Computed values

Task: estimate the HSE06 ΔSCF on r2SCAN geometries result for Mg on B's site next to Mg on B's site in h-BN (P63/mmc) (at the measured lattice, charge 0, atom: Mg with 5 N at 1.95 to 2.43 Å and 2 B at 2.34 to 2.43 Å, part of the defect) (remark: such values missed their lab check, which had only other elements; the frozen core may make Mg's shifts 10 to 20% too large).
Answer: core-level Mg 2p binding-energy shift (relative to Mg on B's site at charge -1) 2.83 eV

Q: What does HSE06 ΔSCF on r2SCAN geometries give for Al on C's site next to Mg on C's site in C (Fd-3m) (charge -1, atom: Mg with 9 C at 1.82 to 2.10 Å and 1 Al at 2.19 Å, part of the defect) (remark: such values missed their lab check, which had only other elements; one k-point can split like atoms by about 0.3 eV; the frozen core may make Mg's shifts 10 to 20% too large)?
A: The core-level Mg 2p binding-energy shift (relative to Mg on C's site at charge -2) is 3.83 eV.

Q: What does PBEsol ΔSCF on r2SCAN geometries give for Li on Mg's site next to a vacancy of O in MgO (Fm-3m) (charge +1, atom: Mg with 5 O at 1.96 to 2.07 Å, 2.3 Å from the defect) (remark: such values missed their lab check, which had only other elements; the frozen core may make Mg's shifts 10 to 20% too large)?
A: The core-level Mg 2p binding-energy shift (relative to the perfect crystal) is 0.69 eV.

Task: estimate the r2SCAN ΔSCF result for the Mg_Al–Hf_Al pair in rhombohedral perovskite AlLaO₃ (charge 0, atom: Mg with 6 O at 1.95 to 2.01 Å, part of the defect) (remark: such values missed their lab check, which had only other elements; the frozen core may make Mg's shifts 10 to 20% too large).
Answer: core-level Mg 2p binding-energy shift (relative to Mg on Al's site at charge -1) 0.02 eV, initial-state part of the Mg 2p shift (relative to Mg on Al's site at charge -1) 0.04 eV and final-state (screening) part of the Mg 2p shift (relative to Mg on Al's site at charge -1) -0.02 eV

Task: estimate the HSE06 ΔSCF on r2SCAN geometries result for the Hᵢ–Mg_Ti pair in antiferrodistortive TiSrO₃ (charge -1, atom: Mg with 6 O at 1.95 to 2.08 Å and 1 H at 1.98 Å, part of the defect) (remark: such values missed their lab check, which had only other elements; the frozen core may make Mg's shifts 10 to 20% too large).
Answer: core-level Mg 2p binding-energy shift (relative to Mg on Ti's site at charge -2) 0.18 eV

Q: What does HSE06 ΔSCF on r2SCAN geometries give for the W_Hf–Mg_Hf pair in monoclinic HfO₂ (P2₁/c) (charge 0, atom: Mg with 7 O at 2.04 to 2.38 Å, part of the defect) (remark: such values missed their lab check, which had only other elements; the frozen core may make Mg's shifts 10 to 20% too large)?
A: The core-level Mg 2p binding-energy shift (relative to Mg on Hf's site at charge -2) is 0.65 eV.